Compound  Symmetry  Case  Theory  Remark  Result
tetragonal Sn8Cu2AuIn  I4/mmm  -  HSE12s  -  D(E) averaged from about 0.4 eV below to about 0.4 eV above EF 0.382 states/eV per atom
tetragonal Pd2LaMgSi  I-4m2  -  TM  -  V/N 19.4 Å³/atom
rhombohedral HgZn4STe4  R3m  -  MACE-MPA-0 (machine-learned potential)  without LO-TO splitting  top zone-centre optical mode 277 1/cm
trigonal GST147  -  +1.6% [1-100] uniaxial strain  r2SCAN+rVV10  -  avg. transverse strain εT -0.511 %
tetragonal Ir2FeTa  I-4m2  -  HSE06  not the ground state  calculated band-gap energy 0.00 eV
NiRhPt4Al6  I4/mmm  -  PBEsol  -  D(E) averaged from about 0.4 eV below to about 0.4 eV above EF 0.402 states/eV per atom
triclinic InAlOs2O8  P-1  -  r2SCAN  -  net magnetization 0.16 μB per atom
orthorhombic InZnAg2  Cmmm  -  BEEF-vdW  -  polycrystalline transverse sound velocity 1.106 km/s; ΘD (elastic) 138.7 K